Calculations on MgAl2GeN4 in I-4 (constrained to the MgGa2GeN4 lattice) with r²SCAN yield an electron effective mass of 0.26 m_0.
Calculations on cubic cadmium(II) sulfide in F-43m (pressurized to 6 GPa) with LDA yield an electron effective mass of 0.11 m_0. As measured, CdS (P63mc) at ambient pressure has an electron mass of 0.2 m_e (at Γ).